Computed values

When one impact of a neutral 4 eV Xe atom on bare (111) face of Pt (θ$_i$ = 45° from the normal, impact parameters b$_1$ = 0.89 Å and b$_2$ = 1.11 Å (both top-layer Pt), T$_s$ = 0 K) is calculated with r2SCAN molecular dynamics (remark: one trajectory, not a mean), the maximum depth d$_{max}$ of Xe below the topmost host atom (negative above it) is -2.05 Å, the minimum projectile–Pt separation during the impact is 2.25 Å and the max. recoil KE of any Pt slab atom is 0.95 eV.

We ran DFT-LDA on wurtzite-structure AlN containing 8.33 at.% indium and 8.33 at.% gadolinium relative to total cations (stress-free, single Al$_{40}$In$_4$Gd$_4$N$_{48}$ special quasirandom structure, collective polarization reversal through the hexagonal-BN-like intermediate) (remark: the same calculation in r2SCAN+rVV10 missed its lab check; real films switch at far lower fields) and found that its intrinsic coercive field from the maximum slope of the switching path, forward is 28.9 MV/cm and its intrinsic coercive field from max. dE/dP along the path, backward switching is 28.5 MV/cm.

When a Zn atom (bonded to 3 O; to 4 O without the defect; 2.92 Å from the defect) at an O vacancy (charge 0; the missing O was bonded to 2 Ga and 1 Zn; nearest metals Ga at 0.9 Å, Ga at 2.0 Å, Zn at 2.2 Å, Zn at 2.9 Å and Ga at 3.2 Å) in a-InGaZnO (In:Ga:Zn = 2:3:1) is calculated with DFT (r2SCAN) (remark: not checked against measurements; a learned potential made the glass; includes a lasting rearrangement of the glass; with the core hole its sign may differ), the Zn 1s binding energy shift without final-state effects, relative to the Zn average in the defect-free film is 0.18 eV and the ΔE$_B$(Zn 1s, initial state) with respect to the same site in the defect-free cell is 0.29 eV.

We ran r2SCAN+rVV10//rev-vdW-DF2 on ligand dissociation Al(acac)(CH$_3$)$_2$* → Al(acac)(CH$_3$)* + CH$_3$* on the Ru(10$\bar{1}$1) surface (acac: acetylacetonate) (remark: this method puts whole depositions too far uphill) and found that its reaction energy with each species adsorbed separately is -0.62 eV.

When an ordered monolayer of the aminosilane C12H29NSi (O-H* + R-SiMe2(NMe2) → O-SiMe2R* + HNMe2, R = octyl) on 4H-SiC(0001), with one OH on each top Si atom is calculated with BEEF-vdW on rev-vdW-DF2 geometries (remark: not checked against measurements; on the hexagonally stacked one of this polytype's two terraces; a small difference, which magnifies errors), the reaction energy per additional molecule as coverage goes from 2.04 to 2.44 nm⁻² (negative if favourable) is 1.5 eV and the reaction energy per additional molecule as coverage goes from 2.44 to 3.05 nm⁻² (negative if favourable) is -0.8 eV.

When an O atom (of a hydroxyl; neighbours Zn at 2.08 Å (which has 4 O), In at 2.15 Å (6 O), In at 2.32 Å (6 O); H at 0.999 Å; 1.0 Å from the defect) at interstitial H (charge +1; as a hydroxyl; nearest metals In at 2.5 Å, Zn at 2.5 Å, Zn at 2.8 Å, In at 2.9 Å and In at 3.0 Å) in a-InGaZnO (In:Ga:Zn = 3:2:1) (spectrum broadened by 1 eV, photon energies calibrated using the experimental ZnO peak) is calculated with LAK with a full core hole on r2SCAN geometries (remark: not checked against measurements; a learned potential made the glass), the cross section at the 1st of 3 maxima in the O K-edge NEXAFS spectrum is 0.72 Mb, the absolute height of the 2nd of 3 peaks in the oxygen K-edge absorption spectrum is 1.48 Mb and the oxygen K-edge X-ray absorption cross section at peak 3 of 3 is 0.46 Mb.

When an O atom (bonded to 1 In and 3 Zn; 2.89 Å from the defect) at interstitial H (charge -1; as a hydroxyl; nearest metals Zn at 2.4 Å, In at 2.4 Å, Zn at 2.4 Å, In at 2.5 Å and Zn at 2.9 Å) in a-InGaZnO (In:Ga:Zn = 5:1:6) is calculated with DFT (r2SCAN) (remark: not checked against measurements; a learned potential made the glass; the structure isn't a minimum in HSE06; it may ionize in a larger cell; metals trap two of the electrons, and in HSE06 such forms are almost never as stable as charge +1; without the cell's charged background, about 0.2 eV higher per unit of positive charge; with the core hole its sign may differ), the O 1s binding energy shift without final-state effects, relative to the O average in the defect-free film is 0.08 eV and the ΔE$_B$(O 1s, initial state) with respect to the same site in the defect-free cell is -0.04 eV.

When an O atom (bonded to 2 Ga and 1 Zn; 2.75 Å from the defect) at an O vacancy holding two H (charge 0; as two H on metals; the missing O was bonded to 2 Ga and 1 Zn; nearest metals Ga at 1.7 Å, Ga at 1.9 Å, Zn at 2.0 Å, Zn at 3.0 Å and Ga at 3.1 Å) in amorphous Ga-Zn oxide (Ga:Zn = 2:1) is calculated with DFT (r2SCAN) (remark: such values missed their lab check; a learned potential made the glass), the C_Q (e²qQ/h) of ¹⁷O is 5.28 MHz and the η (EFG) is 0.46.

We ran DFT (r2SCAN) on (110) cleavage of AlN (space group No. 216) (separated between two adjacent mixed Al–N layers, originally 1.54 Å apart) and found that its decohesion energy without relaxation at a separation of 1.05 Å beyond the equilibrium interplanar spacing is 3.870 J m⁻², its decohesion energy without relaxation at a separation of 1.4 Å beyond the equilibrium interplanar spacing is 4.821 J m⁻², its decohesion energy without relaxation at a separation of 1.9 Å beyond the equilibrium interplanar spacing is 5.594 J m⁻², its decohesion energy without relaxation at a separation of 2.6 Å beyond the equilibrium interplanar spacing is 6.045 J m⁻², its decohesion energy without relaxation at a separation of 3.6 Å beyond the equilibrium interplanar spacing is 6.233 J m⁻² and its rigid separation energy in the large-separation limit is 6.282 J m⁻².

We ran DD-PBE0 on HSE06 geometries on the Ga$_\text{Mg}$–Va$_\text{Mg}$ pair in rocksalt MgO (charge +2, spin 3/2, about C2v symmetry, nucleus: Ga with 6 O at 1.97 to 2.10 Å, part of the defect, 3.58 Å from the atom with the most spin) and found that its ⁶⁹Ga nuclear quadrupole coupling eQV_zz/h is -6.22 MHz and its Voronoi atomic spin population ρ is -0.001 electrons.

We ran RPBE ΔSCF on r2SCAN+rVV10 geometries on a surface Mo atom (bonded to 10 Mo, and to 2 C of the adsorbate; 0.1 Å above the adsorbate-free surface's top heavy atom) beside intact adsorbed dicobalt hexacarbonyl tert-butylacetylene on Mo(110) (clean surface) (surface coverage 0.65 nm⁻²) (remark: its lab check passed, but had no case like this; partly dissociated, with a bond stretched by over 18%) and found that its Mo 3d5/2 binding energy (referenced to the Fermi level, calibrated to one measured line) is 227.71 eV and its Mo 3d5/2 binding energy shift relative to the substrate peak is -0.18 eV.

When the 14 O atoms (those within 4 Å of the defect) at an O vacancy holding one H (charge +1; as H on metal; the missing O was bonded to 3 In and 1 Ga; nearest metals In at 2.1 Å, Ga at 2.2 Å, In at 2.2 Å, In at 2.5 Å and In at 3.4 Å) in amorphous In-Ga oxide (In:Ga = 3:1) is calculated with DFT (r2SCAN) (remark: not checked against measurements; a learned potential made the glass; without the cell's charged background, about 0.2 eV higher per unit of positive charge), the mean O 1s ΔBE (initial state, same atoms, defective minus defect-free) is 0.20 eV.

When the gas-phase protolysis Nb(CH3O)F4 + CH3OH → Nb(CH3O)2F3 + HF is calculated with transition-state theory with Eckart tunneling on ωB97M-V//ωB97X-D3(BJ) (remark: this method missed its lab check on rates; overstated, as the saddle lies below the reactants), the common logarithm of the limiting high-pressure reaction probability per collision at 100 °C is -5.4, the common logarithm of the limiting high-pressure reaction probability per collision at 200 °C is -5.5, the common logarithm of the limiting high-pressure reaction probability per collision at 300 °C is -5.5 and the common logarithm of the limiting high-pressure reaction probability per collision at 400 °C is -5.4.

When the Ti-O cleavage reaction in the wet etch of Ti silicate by aqueous HF$_2$⁻ (model cluster Ti(OSiH$_3$)$_2$(OH)-OSiH$_3$) (microsolvated by 3 extra waters, 1 mol/L etchant, metal binds the entering ligand first) is calculated with B3LYP-D4/C-PCM (remark: this method missed its lab check; rough, as its top isn't a saddle; the metal has fewer neighbors than in many solids, so may react far more easily than its film; the metal may hold too few waters; ωB97M-V's barriers on metals are below measured ones; forms with a further bridge, which can be much lower, were left out), the G(top) − G(bottom) at 25 °C for the two points that set the ωB97M-V barrier is 32.9 kJ/mol.

When an N atom (in C2CoNO3; bonded to O and Co, and to Ir of the surface) of reacted Co(CO)3(NO) (split into C2CoNO3 (on Ir) and CO (on Ir)) on Ir(111) (clean surface) (surface coverage 0.98 nm⁻²) is calculated with PBEsol ΔSCF on r2SCAN+rVV10 geometries (remark: not checked against measurements; other products may be lower), the N 1s BE shift (adsorbate-free surface WF added, ref. N bound to O and Co in Co(CO)$_3$(NO) gas) is -2.52 eV.

When a single Fe adatom at a B step (with a triangular microfacet) of Rh(111) is calculated with transition-state theory on PBEsol (remark: the same calculation in r2SCAN+rVV10 missed its lab check on barriers; the prefactor is assumed, and may be tenfold off), the exchange rate per path for step descent at 25 °C is 480000 s⁻¹, the exchange rate per path for step descent at 100 °C is 1.1e+07 s⁻¹, the exchange rate per path for step descent at 250 °C is 3.9e+08 s⁻¹ and the exchange rate per path for step descent at 400 °C is 2.8e+09 s⁻¹.

When the aqueous reaction Si(NHSiH$_3$)(OH)$_2$-NHSiH$_3$ + HF + H$_3$O⁺ (Si–N cleavage, silicon nitride cluster model) (1 M pre-complexed etchant, +3 explicit H2O, associative route) is calculated with PBE0-D3(BJ)/SMD//B3LYP-D4 (remark: this method missed its lab check; no saddle was found, so a constrained structure stands in for it), the free energy of the third transition state (Si-N bond breaking) with respect to the isolated reactants at 25 °C is -9.6 kJ/mol.

We ran DFT (PBEsol) on diffusion of scandium-site aluminum via scandium vacancies in cubic Sc$_2$O$_3$ (path: the lowest for long-range travel, charge -3) (remark: the pair may not be bound; not checked against measurements) and found that its diffusion energy barrier is 2.03 eV.

When Fe_Al at the Al core of the 30° Shockley partial dislocation in AlAs (space group No. 216) (Burgers vector 1/6⟨112⟩, line along ⟨110⟩, glide plane (111), core structure: glide set, with its core atoms paired along the line, one defect per 16.1 Å of line) is calculated with HSE06 on r2SCAN geometries (remark: not checked against measurements; includes the potential of a charged line, which depends on the cell), the (+1/0) transition level above the bulk valence band maximum for the defect at the dislocation core is 1.20 eV and the (0/-1) transition level above the bulk valence band maximum for the defect at the dislocation core is 1.34 eV.

When the transition state for the gas-phase ligand-exchange reaction WBr5 + GeH4 → WHBr4 + GeH3Br (on the S = 1/2 spin surface) is calculated with ωB97X-D3(BJ), the length of the breaking W–Br bond is 2.62 Å, the W–Br Mayer BO (bond being broken) is 0.65, the length of the breaking Ge–H bond is 1.84 Å, the Ge–H Mayer BO (bond being broken) is 0.29, the forming W–H bond length is 1.75 Å and the Mayer bond order of the forming W-H bond is 0.58.

We ran transition-state theory on HSE06-D3(BJ)//r2SCAN+rVV10 with a ωB97M-V cluster correction on the etch step (*O)Si(OH)3 + H2O(g) + H2O(g) → *OH + H2O(g) + Si(OH)4(g) (H2O breaking the last Si-O back bond, with a second H2O as the proton's relay; once the site has reacted with 2 H2O) on low quartz SiO$_2$(10$\bar{1}$0) with 7.6 vicinal silanols per square nanometre (cell area 1.31 nm²) (remark: r2SCAN+rVV10 missed its lab check on barriers; a higher saddle may lie on the way; other bonds change too; the products lie above the transition state) and found that its log10 of the elementary-step rate constant in s⁻¹ from the adsorbed state at T = 25 °C is -15.4, its log10 of the elementary-step rate constant in s⁻¹ from the adsorbed state at T = 250 °C is -3.9 and its log10 of the elementary-step rate constant in s⁻¹ from the adsorbed state at T = 600 °C is 2.2.

When C diffusion along the coincidence interface of Cu(111) with N-terminated wurtzite AlN(000-1) (13:9 lattice match, 13.9° rotation, strains of -2.2% and -2.2% in AlN) is calculated with RPBE (remark: the same calculation in r2SCAN missed its lab check; an idealized interface; the cell's two interfaces act on each other across the thin layer), the interstitial C migration energy along [$\bar{1}$01] is 0.56 eV and the interstitial C migration energy along [1$\bar{2}$1] is 0.56 eV.

We ran r2SCAN on r2SCAN+rVV10 geometries on the adsorbed product of the step O-H* + O-AlMe(OiPr)* → (O)2Al(OiPr)* + CH4 (earlier: AlMe2(OiPr) monomer binds at O-H and loses Me as CH4) on a-InGaZnO$_4$ with OH coverage of 6.9 nm⁻² (surface coverage 0.86 nm⁻²) (remark: one small patch, and a learned potential made the glass; the surface is metastable, as it has a lower form; the product may have lower forms) and found that its vacuum-level shift upon adsorption (vs. the adsorbate-free surface) is 0.10 eV.

We ran hybrid DFT (HSE06) on vanadium (V, which isn't a vacancy) on Si's site in zinc-blende SiGe (space group F-43m) (an ordered alloy, charge -1, spin 1, about Td symmetry) and found that its summed spin population Σρ(Ge) is -0.24 electrons, its summed spin population Σρ(Si) is -0.06 electrons and its summed spin population Σρ(V) is 2.31 electrons.